Calculated properties

[PBEsol] monoclinic LaBrI2 (space group #11) (remark: without LO-TO splitting): top optical phonon = 138 cm-1
[PET-OMAD-S (machine-learned potential)] cubic titanium germanide (Ti3Ge) (space group #221) (remark: without LO-TO splitting): top optical phonon = 253 cm-1
[PBEsol] monoclinic CdMgZnSSe2 (space group #9), uniaxial strain ε = +0.75% along [010] (remark: without LO-TO splitting): top optical phonon = 335 cm-1
[r²SCAN] trigonal In2SbAs (space group #156) (remark: without LO-TO splitting): top optical phonon = 204 cm-1